DFT results

[HISS] Ca4AgCuN2 in No. 38, (110) surface, 7.1 Å thick film (remark: doubtful: it includes the strain energy of another functional's geometry): surface energy per unit area = 1.25 J/m^2
[PBEsol] Hf2AlN MAX phase, (10-10) surface, 13.7 Å thick film: surface energy per unit area = 2.61 J/m^2
[optPBE-vdW] MoNi7 in No. 225, neutral Mo monovacancy, calculated in a cell of 32 atoms: D(E) averaged from about 0.4 eV below to about 0.4 eV above E_F = 1.474 states/eV per atom, spin polarization near the Fermi level = -25.30 %, total magnetic moment per cell = 8.238 μ_B, largest atomic spin magnetic moment = 0.649 μ_B
[r2SCAN] HfTi2N2 in No. 71: D(E) averaged from about 0.2 eV below to about 0.2 eV above E_F = 0.388 states/eV per atom
[PBEsol] VB in P21/m: D(E) averaged from about 0.4 eV below to about 0.4 eV above E_F = 0.331 states/eV per atom
[r2SCAN] Hf6GaSb2 in P-62m, (10-10) surface, 13.0 Å film: mean nearest-neighbour distance = 2.807 angstrom, film thickness measured between the outermost atomic centers = 11.15 angstrom, minimum atomic pair distance r_min = 2.666 angstrom
[HSE06] Ca3Cu2O5 in No. 71, (010) surface, 5.7 Å thick film (remark: doubtful: this k-mesh is coarse for a metal): EA = 3.45 eV
[rVV10] AgCN4H4 in No. 2, Pt-for-Ag substitution, on 1 of 4 sublattice sites (remark: doubtful: the cell isn't fully relaxed): ΔE_sub = 1.32 eV
[LDA] Ag3In in No. 59, (100) surface, 4.7 Å thick film (remark: doubtful: it includes the strain energy of another functional's geometry): surface energy per unit area = 1.01 J/m^2
[r2SCAN] Ta3C2 in No. 167, (10-11) surface, 9.0 Å thick film: surface energy per unit area = 3.39 J/m^2
[r2SCAN] Nb2Cu in No. 140, (101) surface, 9.5 Å thick film: mean nearest-neighbour distance = 2.575 angstrom, film thickness measured between the outermost atomic centers = 7.963 angstrom, minimum atomic pair distance r_min = 2.452 angstrom
[optB88-vdW] TiMoSeTe3 in No. 156, neutral Te monovacancy (site 2 of 6), 36-atom host supercell, chemical potentials taken from the elemental phases (remark: doubtful: it includes the strain energy of another functional's geometry): energy of formation = 0.05 eV